DFT results

Ni3KCs2F9 [P6_3/mmc] / PBE+U / cell volume per atom 15 Å3/atom
Ti4Ni7Ge6 [Im-3m] / PBE / calculated band gap 0.0 eV
Sc3TaO7 [C2221], +1.6% biaxial strain in the (010) plane, other dimensions held / mBJ / harmonic average of the effective mass of holes over crystal directions 1.998 mₑ
Co2GeSi [P2_1], [010], [001] shear strain component = +2.25% / PBEsol / E_strain 1.963 meV/atom / τ 2.506 GPa
InAuO [Cmme] / PBE / cell volume per atom 22 Å3/atom
Hf3Zr3N4O6 [Cm] / r2SCAN / heat of formation -3.0 eV atom⁻¹
MnTaC2 [Amm2] / PBE (remark: doubtful: it includes the strain energy of another functional's geometry) / heat of formation 0.5 eV atom⁻¹
NiPtCoFe [P2/m] / PBE / mean density of states in a window of roughly ±0.2 eV centred on E_F 0.848 states/eV per atom / mean carrier speed at the Fermi energy 3.242 10⁵ m/s / spin polarization near E_F -55.73 % / maximum local spin moment 2.903 μ_B
TlAu2Y [Fm-3m], pressure: 0.5 GPa / PBEsol / cell volume per atom 21 Å3/atom
BaSrHfNbO6 [F-43m] / PBEsol / heat of formation -3.2 eV atom⁻¹
NbYO4 [P-4m2] / PBE / heat of formation -2.9 eV atom⁻¹
CoSBr [Pmmn], with the lattice vectors of RhSBr / rev-vdW-DF2 / density of states at the Fermi energy 0.346 states/eV per atom
Cd3Se2Te [Cmc2_1], -2% (010) biaxial strain / r2SCAN / calculated band gap 0.7 eV
GaAlIn4Se3S3 [Cm] / PBE+D3(BJ) / calculated direct gap E_g,dir 1.419 eV
RbSbP2 [Fd-3m], with the lattice vectors of CsSbP2 / r2SCAN / mean density of states in a window of roughly ±0.2 eV centred on E_F 0.933 states/eV per atom
NbTe2 [R3m], with the lattice vectors of MoTe2 / rVV10 / lowest ω_opt(Γ) (< 0 if imaginary) 93.71 cm^-1